Calculated properties

Task: estimate the PET-OMat-S (machine-learned potential) result for a LaScGa2(110) slab in Fm-3m (12.5 Å thick film).
Answer: specific surface energy 0.89 J m-2

Task: estimate the r²SCAN result for a La3Pd(110) slab in Cmcm (7.3 Å thick film).
Answer: specific surface energy 0.95 J m-2